Simulation summary

compound	symmetry	case	experimental value	functional	result
MgZnAl4O8	F-43m	-	-	r2SCAN meta-GGA	computed Eg 5.22 eV
L12 Ni3Pt	Pm-3m	+2.25% biaxial strain in the (001) plane	unstrained Ni3Pt (Cu3Au type (L1_2), ordered, Pm-3m): saturation moment per atom = 0.38 μB (annealed, ordered; extrapolated to 0 K)	DFT (PBE)	net magnetic moment μ 0.62 μ_B/atom